{"compound": "low quartz (silica)", "system": "defect pair of interstitial hydrogen and an arsenic dopant on a silicon site, net spin 1 μB at charge +1 and 0 μB at charge 0, in a metastable form at charge 0", "method": "r2SCAN + one-dimensional multiphonon theory with HSE06 coupling", "remark": "one charge is never the lowest (negative U); depends on where the coupling is taken; such values missed their lab check badly, and real capture can be far faster", "direct multiphonon capture cross-section at 300 K (hole capture at charge 0) [cm²]": 5.9e-15}
{"compound": "Pca2_1 ZrO2 (101) slab in vacuum (8 cation layers)", "system": "polar axis c, bare", "method": "one-shot HSE06 on r2SCAN+rVV10 orbitals and geometries", "remark": "not checked against measurements; includes the effect of the field from its faces' net charge; it may have no barrier to the lower form; only metastable", "excess energy per surface area (mean of both faces, relative to the crystal) [J/m²]": 1.780, "energy relative to the bulk monoclinic (P21/c) phase [meV per cation]": 577.4}
{"compound": "an O vacancy near the interface of amorphous HfO2 on amorphous In3GaZn2O8", "system": "0.5 Å into the amorphous In3GaZn2O8 from interface 1, total charge +2, reaction: H in the O vacancy + H on a nearby anion → the vacancy + H2", "method": "HSE06 + transition-state theory with a kT/h prefactor", "remark": "one path at one site in one model; the reactants have a lower arrangement; not checked against measurements", "log10 of the zero-point-corrected forward rate per second (at 125 °C)": 3.1, "log10 of the zero-point-corrected forward rate per second (at 400 °C)": 7.3}
{"compound": "TiF4* on Si-terminated C54-TiSi2(111)", "method": "r2SCAN+rVV10//rev-vdW-DF2", "remark": "the same calculation in rev-vdW-DF2 missed its lab check", "adsorption energy (negative if bound) [eV]": -0.28, "formation energy (against Ti(s), HF(g) and H2(g)) [eV]": -6.23}